formula  system  method  remark  log10 of the reaction probability per collision from the gas (300 °C, if the layer doesn't block it)
reaction Rh(hfac)(CO)2* → Rh(CO)2* + hfac* on Rh(111) precovered with 5.7 CO per nm²  1.57 nm² cell, hfac: hexafluoroacetylacetonate  harmonic transition-state theory on RPBE//rev-vdW-DF2  the barrier may be too high, as the path starts above the reactants' lowest state; may be too fast, as any rise to the separated fragments isn't counted  -30.3
bond cleavage in HCOOH* to yield CHOH* and O* on Mo(110) with an acetylacetonate adlayer of 2.3 ligands nm⁻²  1.75 nm² cell, acac: acetylacetonate  harmonic transition-state theory on RPBE//rev-vdW-DF2  the layer has a lower arrangement that the search missed; any barrier to entering the layer is left out  -6.3